Simulation summary

## N/ScSi(010) with Sc termination, N present as an atomic layer, axes c < a < b, 10.3 N atoms/nm²
BEEF-vdW on rescaled rev-vdW-DF2 geometries results
remark: the same calculation in rev-vdW-DF2 missed its lab check on pure metals
⟨E_ads⟩ per N, reference NH3(g) − 3/2 H2(g), negative if exothermic: -0.32 eV

## layer of atomically adsorbed N on the RhAl(110) face terminated by both Al and Rh, 5.3 N atoms/nm²
r2SCAN+rVV10 on rescaled rev-vdW-DF2 geometries results
remark: the same calculation in rev-vdW-DF2 missed its lab check on pure metals; metastable, as a structure with two adatoms bonded lies lower
⟨E_ads⟩ per N, reference NH3(g) − 3/2 H2(g), negative if exothermic: 1.22 eV

## stepped Mo(321) carrying a layer of N atoms, 10.8 N atoms/nm²
RPBE on rescaled rev-vdW-DF2 geometries results
remark: the same calculation in rev-vdW-DF2 missed its lab check on pure metals
⟨E_ads⟩ per N, reference NH3(g) − 3/2 H2(g), negative if exothermic: -0.33 eV

## N/NiSi2(111) with Si termination, N present as an atomic layer, 5.9 N atoms/nm²
BEEF-vdW on rescaled rev-vdW-DF2 geometries results
remark: the same calculation in rev-vdW-DF2 missed its lab check on pure metals; the layer reconstructs the surface, and other reconstructions may be lower
⟨E_ads⟩ per N, reference NH3(g) − 3/2 H2(g), negative if exothermic: 1.03 eV